Calculated properties

Crystal, Case, Method, Remark, (+1/0) charge transition level above the VBM of GaAs [eV]
As vacancy close to the interface between Al₂O₃ and the As-terminated GaAs(001) surface, "0.7 Å into the GaAs from interface 1, the upper As-terminated (001) face of GaAs against Al2O3, at a site bonded to 2 Al + 2 Ga", HISS, one site in one model; the defect moves or rebonds away from this site; includes a wider rearrangement of the stack; the same calculation in HSE06 missed its lab check, 0.19